## TiAl2 [I41/amd], Sn substituting for Ti, 1 in 8
PET-OMat-S (machine-learned potential) results
substitution energy: 2.5 eV

## AlB2-type HfB2, Li-for-Hf substitution, on 1 of 8 sublattice sites
LDA results
remark: doubtful: it includes the strain energy of another functional's geometry
substitution energy: 3.5 eV